Computed values

HSE06 hybrid DFT gives oxygen vacancy (V_O) close to the interface between amorphous Al2O3 and amorphous SiO2 (z = 1.4 Å into a-SiO2 (z = 0 at interface 2), bonding neighbors: 1 Al, 1 Si) (remark: one site in one model) a net spin moment (charge state 0) of 0.00 μB and a shortest distance across the vacancy, Si-Al (charge state 0) of 2.48 Å. DD-PBE0 predicts that N on O's site in amorphous In-Ga-Zn oxide (In:Ga:Zn = 2:3:1) (at an O site originally bonded to Ga at 1.84 Å, Ga at 1.85 Å, In at 2.16 Å, Fermi level at the conduction band minimum, against ½N2 and ½O2) (remark: a learned potential made the glass; not checked against measurements, and a related check on crystals missed; one site in one model) has a formation energy (charge +1) of 6.96 eV and a formation energy (charge -1) of 3.31 eV. r2SCAN ΔSCF on r2SCAN+rVV10 geometries gives a Cl atom (in Cl3Ta; bonded to Ta; accepting an H bond from O; Cl-Ta 2.37 Å) of the adsorbed product of the step O-H* + O-TaCl4* → (O)2TaCl3* + HCl (earlier: TaCl5 binds at O-H and loses Cl as HCl) on amorphous SiO2 with 4.1 OH per nm² (coverage 0.69 per nm²) (remark: not checked against measurements; one small patch, and a learned potential made the glass; the surface is metastable, as it has a lower form; the product may have lower forms) a core-level Cl 2p3/2 binding-energy shift (relative to Cl bonded to Ta in gaseous TaCl5, the mean over its unlike such atoms) of -1.11 eV, an initial-state part of the Cl 2p3/2 shift (relative to Cl bonded to Ta in gaseous TaCl5, the mean over its unlike such atoms) of -0.64 eV and a final-state (screening) part of the Cl 2p3/2 shift (relative to Cl bonded to Ta in gaseous TaCl5, the mean over its unlike such atoms) of -0.47 eV. B2GP-PLYP-D3(BJ)//ωB97X-D3(BJ) predicts that the gas-phase dissociative ionization e⁻ + Ag(C2H4) → Ag + C2H4⁺ + 2 e⁻ (remark: not checked against measurements) has a thermochemical threshold energy at 0 K of 10.40 eV. transition-state theory on CCSD(T)//PBE0-D3(BJ) predicts that the gas-phase reaction MoCl4 + NH3 → MoCl3(NH2) + HCl (remark: not checked against measurements; the barrier from the reactants' complex may be much higher) has a log10 of the rate per molecule in s⁻¹ under 100 Pa of the co-reactant (200 °C) of -2.5, a log10 of the rate per molecule in s⁻¹ under 100 Pa of the co-reactant (300 °C) of -1.4 and a log10 of the rate per molecule in s⁻¹ under 100 Pa of the co-reactant (400 °C) of -0.6. r2SCAN meta-GGA predicts that He occupying an interstitial site at the (11-20)-plane prismatic SF in aluminum nitride (No. 186) (shift vector 1/2[1-101], supercell charge 0) (remark: not checked against measurements) has a segregation energy (on the lowest site in the fault, negative if bound) of -1.083 eV. r2SCAN+rVV10 predicts that the reaction O-H* + SiMe3(NMe2) → O-SiMe3* + HNMe2 (first ligand exchange) on hydroxylated wurtzite ZnO(0001) with 5.6 bridging OH/nm² (slab model with a 1.08 nm² lateral cell) (remark: not checked against measurements; the polar slab has an unscreened field) has a reaction energy (from the separated reactants to the separated products) of -1.03 eV, a reaction energy (from the separated reactants to the adsorbed products, before desorption) of -1.46 eV and a desorption energy of the gaseous product of 0.43 eV. DFT (PBEsol) predicts that NbSnS2 (No. 194) (relaxed using the r2SCAN functional) has a ballistic conductance per area (across the (0001) plane) of 0.101 ×10¹⁵ S/m², a ballistic conductance per area (across the (10-10) plane) of 0.349 ×10¹⁵ S/m², a ballistic conductance per area (across the (11-20) plane) of 0.330 ×10¹⁵ S/m² and a ballistic conductance per area (across the (10-11) plane) of 0.349 ×10¹⁵ S/m². rev-vdW-DF2 on r2SCAN+rVV10 geometries predicts that isolated Li atom on a suspended pristine 1T-ZrS2 monolayer (remark: the same calculation in r2SCAN+rVV10 missed its lab check; may not be converged) has an energy relative to the free atom (at the transition state for passing through) of 0.35 eV. r2SCAN on r2SCAN+rVV10 geometries gives a C atom (bonded to H, 2 C and Hf; one of 10 alike) of intact adsorbed HfCp2Cl2 on Ru(0001), with a quarter layer of O in hcp hollows (2×2) (coverage 0.99 per nm²) a Bader charge of C (ground state) of -0.16 e, a Bader charge of C (with the core hole, counting its charge) of -1.28 e, an adsorbate's gain of Bader electrons with the core hole (which overstates the charge transfer) of 0.51 and a range of the initial-state C 1s shifts over the like atoms (highest less lowest) of 0.33 eV. PBE0-D3(BJ)//ωB97X-D3(BJ) predicts that the gas-phase electron-impact dissociative ionization RuHF + e⁻ → H⁺ + RuF + 2e⁻ (remark: not checked against measurements; a ground state's spin is unsure) has a thermochemical threshold energy at 0 K of 16.31 eV. rev-vdW-DF2 predicts that the elementary step MoO(acac)* → O* + Mo(acac)* over Mo(110) (acac: acetylacetonate) (remark: this method missed its lab check; the barrier may be far too high, as the path may not begin at the reactant's lowest pose) has an activation barrier from the adsorbed reactant of 1.06 eV.